cubic Cu [Fm$\bar{3}$m], A-type step on the (111) surface, unreconstructed, one layer high, from the vicinal (223) surface with terraces 10.2 Å wide; GGA-PBEsol (remark: such dipoles came out smaller than the few measured ones); step-edge dipole p$_{step}$ per unit cell along the step (positive if the work function drops): 0.126 D